DFT results

Within r2SCAN+rVV10, amorphous Ti42Al29Hf29 oxide (remark: a learned potential made the glass) is found to have a harmonic c_V at 500 K of 0.566 J/g·K and a harmonic c_V at 600 K of 0.589 J/g·K.

Within r2SCAN+rVV10, amorphous In84Sn6Ga5Zn5 oxide (remark: a learned potential made the glass) is found to have a high-frequency relative permittivity (ε_∞) of 4.51 and an ε_static of 16.4.

Within r2SCAN+rVV10, glassy La0.5Zr0.5O1.07N0.46 (remark: a learned potential made the glass; this method failed its lab check; its conductivities tend to be low) is found to have an Allen–Feldman thermal conductivity κ_AF at T = 600 K of 0.868 W m⁻¹ K⁻¹.

glassy B2O3-La2O3-SiO2 (molar ratio 52.3:34.6:13.1) was studied in r2SCAN+rVV10 (remark: a learned potential made the glass), where its harmonic c_V at 500 K equals 0.599 J/g·K and its harmonic c_V at 600 K equals 0.635 J/g·K.